DFT results

Task: estimate the r²SCAN+rVV10//rev-vdW-DF2 result for the reaction CH3C(C)CHCCH3* + O* → CH3C(C)CHCCH2* + OH* on Ru(0001) (remark: the same calculation in rev-vdW-DF2 missed its lab check).
Answer: ETS − EIS, with the reactants adsorbed separately as the initial state 1.55 eV